Simulation summary

Calculations on Ni2CrO3 [Immm] with r²SCAN+U yield a magnetic moment per atom of 0.00 μ_B/atom.
Calculations on Ca3PCl3 perovskite with r²SCAN+rVV10, averaged at 300 K yield an average effective mass of holes of 0.61 m_0.
With r²SCAN, we obtain for NaCaAs [P-62m] an ion-clamped dielectric constant (r²SCAN) of 7.58.
With r²SCAN, we obtain for Ni2RuBe2 [I4/mmm] an enthalpy of formation of -0.19 eV per atom.
Calculations on KAuTe2 [P4/mbm] with HSE yield a theoretical minimum direct band gap of 1.52 eV.
Calculations on MgTiO(PO4)F [P212121] (compare: mixture) with RPBE yield a GGA-RPBE atomic volume of 11.66 Å^3/atom and a formation energy computed using the RPBE functional of -2.580 eV per atom.
With Boltzmann equation in PET-OMat (on a structure that the potential relaxed and DFT didn't), we obtain for ReO3-type scandium fluoride (temperature: 300) a MFP below which phonons contribute 50% of κ_lat at 300 K (ML potential, BTE) of 2.5 nm.
Calculations on Ca2PbMoO6 [Pc] with at 0 K, r²SCAN yield a maximum rij^S of 14.01 pm/V, a constant-strain EO figure of merit n³r in the most favorable direction of 164.2 pm/V and a maximum ratio of clamped n³r to the dielectric constant in the field direction of 7.12 pm/V.
Calculations on CaMgB4 [P6/mmm] with r²SCAN yield a crystal density of 2.76 g/cc, a formation energy with respect to competing phases of 210 meV/atom, a crystal binding energy relative to isolated atoms of 4.94 eV per atom and a density of states at the Fermi level of 0.28 per eV per atom.
Calculations on Ba2Cu2HgO4 [C2/m] with r²SCAN yield a mean atomic volume of 18.9 Å^3/atom.
With r²SCAN, we obtain for Li3Zn [P-3m1] (wavelength: 300, thickness: 10) a lowest plasma energy ħω_p over all polarisations of 6.69 eV, a 300 nm reflectivity of 74 %, a plasmonic figure of merit −ε′/ε″ at 300 nm of 1.78, a CIELAB L* of 93, a red–green coordinate a* of 1 and a CIELAB b* of 2.
With r²SCAN with independent particles and HSE06's gap, where absorption reaches 1 per μm, we obtain for In2(BF4)F [P-1] (remark: by direct transitions alone, 0.15 eV above the indirect gap) an optical absorption edge taken at α = 1 μm⁻¹ of 2.68 eV.
With perturbation theory (r²SCAN), we obtain for BaPb3Ti4O12 [I4mm] (temperature: 300, bands: hse06, carriers: holes, doping: 19) an ε_inf specified in the AMSET settings of 5.8.
With HSE, we obtain for lead zirconate [Amm2] a theoretical minimum direct band gap of 3.99 eV.
With r²SCAN, we obtain for half-Heusler TiIrAs [F-43m] a theoretical band gap Eg of 1.13 eV.
Calculations on sodium trifluoroberyllate [C2221] with r²SCAN+rVV10 yield an enthalpy of formation of -3.32 eV per atom.